Ta2Nb5TiC6 [Amm2, orthorhombic] was studied in DFT (PBEsol), where its formation energy from the elements equals -0.65 eV atom⁻¹.
Within rVV10, Nb2AlZrC3 [Cm, monoclinic] (remark: doubtful: it includes the strain energy of another functional's geometry) is found to have a formation energy from the elements of -0.31 eV atom⁻¹.
Al3NiSr3Ge2 [P-62m, hexagonal] was studied in DFT (r2SCAN), where its formation energy from the elements equals -0.43 eV atom⁻¹.
Within PET-OMat-S (machine-learned potential), Sn3InAg4Au2 [Amm2, orthorhombic] is found to have a formation energy from the elements of -0.02 eV atom⁻¹.
Y5LaSb4As2 [P1, triclinic] was studied in WC (remark: doubtful: it includes the strain energy of another functional's geometry), where its formation energy from the elements equals -1.33 eV atom⁻¹.
Within DFT (PBEsol), AlScGe [P4/nmm, tetragonal] is found to have a formation energy from the elements of -0.57 eV atom⁻¹.
Sr5N2Se2 [C2/m] was studied in SG4, where its formation energy from the elements equals -1.11 eV atom⁻¹.
Within AM05, NbVO4 [C2/m, monoclinic] (remark: doubtful: it includes the strain energy of another functional's geometry) is found to have a formation energy from the elements of -2.52 eV atom⁻¹.
Within hybrid DFT (HSE06), SnAuSb2 [I-42d, tetragonal] (remark: doubtful: it includes the strain energy of another functional's geometry) is found to have a formation energy from the elements of 0.02 eV atom⁻¹.
Within rSCAN, Ti2B [C2/m] (remark: doubtful: it includes the strain energy of another functional's geometry) is found to have a formation energy from the elements of -0.58 eV atom⁻¹.
Within DFT (r2SCAN), GaAlB2N4 [P3m1] is found to have a formation energy from the elements of -0.83 eV atom⁻¹.
Within AM05, Zn10STe9 [Cm, monoclinic] (remark: doubtful: it includes the strain energy of another functional's geometry) is found to have a formation energy from the elements of -0.42 eV atom⁻¹.
Within vdW-DF2, SnAg5 [Cmmm, orthorhombic] (remark: doubtful: it relaxed to a cell whose proportions differ from the given one's by over 8%) is found to have a formation energy from the elements of 0.06 eV atom⁻¹.
Within DFT (r2SCAN), ZnCd5S4Se2 [Pmm2, orthorhombic] is found to have a formation energy from the elements of -0.79 eV atom⁻¹.
Au3Pt4 [R-3m, rhombohedral] was studied in PET-OMat-S (machine-learned potential), where its formation energy from the elements equals 0.01 eV atom⁻¹.
Within DFT (PBEsol), GaCrNbC [P63mc, hexagonal] is found to have a formation energy from the elements of -0.36 eV atom⁻¹.
CsGeBiBr6 [P312] was studied in r2SCAN+rVV10 (remark: doubtful: it includes the strain energy of another functional's geometry), where its formation energy from the elements equals -1.20 eV atom⁻¹.
TiHf2Mg3N6 [C2/m, monoclinic] was studied in MACE-MPA-0 (machine-learned potential), where its formation energy from the elements equals -1.46 eV atom⁻¹.
Within MACE-MPA-0+D3(BJ) (machine-learned potential), TiSiC2 [P3m1] is found to have a formation energy from the elements of -0.13 eV atom⁻¹.
Zn5S2SeTe2 [I-4m2, tetragonal] was studied in DFT (PBEsol), where its formation energy from the elements equals -0.58 eV atom⁻¹.
Ti2Hf3Sb3 [P63/mcm, hexagonal] was studied in DFT (PBEsol), where its formation energy from the elements equals -0.57 eV atom⁻¹.
WYN3 [Ama2, orthorhombic] was studied in DFT-LDA (remark: doubtful: it includes the strain energy of another functional's geometry), where its formation energy from the elements equals -1.52 eV atom⁻¹.
Within rVV10, a nanosheet of V2MnS6 [C2/m, monoclinic] (1-layer) (remark: doubtful) is found to have a formation energy from the elements of -0.79 eV atom⁻¹.
Within DFT (PBEsol), BiCdRbCl6 [P312, trigonal] is found to have a formation energy from the elements of -1.33 eV atom⁻¹.